DFT results

When cadmium on the zinc site (site 2 of 4) in ordered ZnS0.875Se0.125 (P-4m2) (doped with 12.5% cadmium) is calculated with HSE06, the lattice constant a is 3.894 Å, the c lattice constant is 22.14 Å and the mean dopant–neighbour distance over the 4 closest atoms is 2.522 Å.
We ran r²SCAN+D3(BJ) on Ta substituting for Se in beta-GaSe (P63/mmc) (1 in 16) and found that its lattice constant a is 3.759 Å, its c lattice constant is 15.37 Å, its mean dopant–neighbour distance over the 3 closest atoms is 2.669 Å and its atomic volume change ΔΩ/Ω0 is -4.815 %.
We ran r2SCAN on Cd substituting for Ag (14-fold site) in Ca2ScAg3 (P4/mmm) (1 in 12) and found that its lattice constant a is 3.570 Å, its c lattice constant is 10.98 Å, its mean dopant–neighbour distance over the 14 closest atoms is 3.417 Å and its atomic volume change ΔΩ/Ω0 is 0.887 %.
When Fe2MnB (I-4) is calculated with r2SCAN, the lattice constant a is 8.644 Å, the c lattice constant is 4.337 Å, the density is 7.274 g/cm3, the mean distance to the closest neighbouring atom is 2.149 Å and the shortest nearest-neighbor distance is 2.138 Å.